DFT results

- VMoNi₈ (P4/m), uniaxially strained by +1.6% along [100]: r2SCAN+SOC density of states within about 0.2 eV of the Fermi level 1.090 states/eV per atom
- NbCuAl (Imma): r2SCAN meta-GGA density of states within about 0.2 eV of the Fermi level 0.481 states/eV per atom
- TaCoAl₅ (P4/mmm), fixed HfCoAl₅ cell: BEEF-vdW density of states within about 0.2 eV of the Fermi level 0.521 states/eV per atom
- AuSbSe (C2/m), external pressure of 4 GPa: HSE06 hybrid DFT density of states within about 0.2 eV of the Fermi level 0.223 states/eV per atom
- Sc₆SnGeN (F-43m): PBEsol+SOC density of states within about 0.2 eV of the Fermi level 1.007 states/eV per atom
- TiGa2 (Cmmm), +1.2% uniaxial strain along [010]: AM05 density of states within about 0.2 eV of the Fermi level 0.417 states/eV per atom
- Zr₃VO (Cmcm), spins antiparallel between neighbouring (001) planes: r2SCAN meta-GGA density of states within about 0.2 eV of the Fermi level 0.642 states/eV per atom, largest spin moment on one atom 1.859 μB, energy relative to the ferromagnetic start 78.85 meV per V atom
- RbAuF₄ (P4/mmm), external pressure of 2.5 GPa: DFT (PBEsol) density of states within about 0.2 eV of the Fermi level 0.151 states/eV per atom
- h-GaTe, external pressure of 8 GPa: rSCAN density of states within about 0.2 eV of the Fermi level 0.018 states/eV per atom
- NiCuSn₈ (C222): DFT (PBEsol) density of states within about 0.2 eV of the Fermi level 0.392 states/eV per atom
- W₂Ti (Cmcm): r2SCAN meta-GGA density of states within about 0.2 eV of the Fermi level 0.826 states/eV per atom
- CoTi₂S₄ (C2/m), external pressure of 6 GPa: WC density of states within about 0.2 eV of the Fermi level 0.570 states/eV per atom
- TiNbGaC (Pm): r2SCAN meta-GGA density of states within about 0.2 eV of the Fermi level 0.414 states/eV per atom
- W₂RuNi (P4/mmm): DFT (PBEsol) density of states within about 0.2 eV of the Fermi level 0.550 states/eV per atom, mean Fermi velocity 4.934 10⁵ m/s, shear modulus (Hill average) 136.0 GPa, Young's modulus (Hill average) 356.0 GPa, elastic constant C11 406.3 GPa, elastic constant C12 301.6 GPa
- W2NbS6 (P-6m2): r2SCAN meta-GGA density of states within about 0.2 eV of the Fermi level 0.301 states/eV per atom
- HfCuSn (P6₃mc): r2SCAN meta-GGA (remark: doubtful: the k-mesh, or the interpolation on it, may be too coarse) density of states within about 0.2 eV of the Fermi level 0.354 states/eV per atom